DFT results

reaction cyclo[C(CHC)CHCHCHCH]* → CHCHCHC(CH)CHC* on Ru(0001) precovered with 3.9 O per nm², 1.02 nm² surface supercell; harmonic transition-state theory on optB88-vdW//rev-vdW-DF2 (remark: the same calculation in rev-vdW-DF2 missed its lab check on clean surfaces' barriers; the layer rearranges into a higher form than its reference, and a lower one may exist); log10 of the forward rate constant in s⁻¹ (200 °C): 0.6; log10 of the forward rate constant in s⁻¹ (300 °C): 2.7; log10 of the forward rate constant in s⁻¹ (400 °C): 4.2; log10 of the backward rate constant in s⁻¹ (300 °C): 8.6
reaction MoO(PhMe)* → Mo(PhMe)* + O* on Mo(110); harmonic transition-state theory on r2SCAN+rVV10//rev-vdW-DF2 (remark: the same calculation in rev-vdW-DF2 missed its lab check on barriers; the saddle has no imaginary mode on a rigid slab); log10 of the forward rate constant in s⁻¹ (200 °C): 3.9; log10 of the forward rate constant in s⁻¹ (300 °C): 5.5; log10 of the forward rate constant in s⁻¹ (400 °C): 6.6; log10 of the backward rate constant in s⁻¹ (300 °C, per site at unit coverages): 4.3